{"compound": "α-cristobalite SiO2(101) with 4.9 single silanols per nm²", "system": "band of the O-H stretch of OH bonded to Si (one mode per cell) at the reacting site before the step O-SiMe3* + InMe3 → O-InMe2* + SiMe4 (earlier: SiMe3(NMe2) binds at O-H and loses NMe2 as HNMe2), 1.6 nm² cell", "method": "rev-vdW-DF2", "remark": "not checked against measurements", "infrared intensity (per cell, field normal to the surface) [km/mol]": 29}